First-principles data

compound & space group & case & method & remark & result \\
\hline
MgBeMn2Te4 & Cm & - & DFT (PBEsol) & - & enthalpy of formation -0.2 eV atom⁻¹ \\
pyrochlore V$_2$Y$_2$O$_7$ & - & - & hybrid DFT (HSE06) & - & max. atomic spin moment m$_s$ 0.999 μB \\
GaInSSe & R3m & (0001) in-plane biaxial strain of -1.6% & DFT (LDA) & - & volume per atom 24 Å³/atom \\
C$_{10}$H$_9$BrClNO$_2$ & P2$_1$ & - & DFT (LDA) & doubtful & harmonic mean of the directional hole effective masses 6.189 mₑ \\
SnZrO3 & Amm2 & - & AM05 & - & calculated bandgap energy 2.0 eV \\
carbon disulfide & P4$_2$/mnm & under 4 GPa pressure & evGW0@r²SCAN & - & calculated bandgap energy 4.3 eV \\
ZnKRbTe & F$\bar{4}$3m & constrained to the RbKHgTe lattice & hybrid DFT (HSE06) & - & elastic stiffness constant C$_{44}$ 9.44 GPa; VRH Poisson's ratio 0.235; speed of sound (longitudinal, polycrystalline) 2.592 km/s; polycrystalline transverse sound velocity 1.525 km/s; Θ$_D$ (elastic) 148.3 K \\
NbTiVS$_6$ & Cm & under uniaxial strain of -0.75% in the [010] direction & DFT (LDA) & - & near-Fermi-level density of states (DOS, window half-width ≈ 0.2 eV) 0.910 states/eV per atom; max. atomic spin moment m$_s$ 0.000 μB \\
Ga$_7$Fe$_5$ & I4mm & - & MACE-MPA-0 (machine-learned potential) & - & shear modulus (VRH average) 42.97 GPa; E$_{VRH}$ 112.0 GPa; elastic stiffness constant C$_{11}$ 137.4 GPa; elastic stiffness constant C$_{12}$ 86.71 GPa; elastic stiffness constant C$_{13}$ 67.64 GPa; elastic stiffness constant C$_{33}$ 137.6 GPa \\
NiIrSn8 & C222 & - & DFT (r2SCAN) & - & calculated bandgap energy 0.0 eV \\
SrBa$_2$Br$_6$ & P$\bar{6}$2m & - & DFT (r2SCAN) & - & Θ$_D$ (elastic) 182.3 K \\
Zr$_2$HfSe$_6$ & P$\bar{3}$1m & 33% unlike-species pairs, P$\bar{3}$1m ordering & DFT (LDA) & doubtful: it includes the strain energy of another functional's geometry & enthalpy of formation -1.4 eV atom⁻¹ \\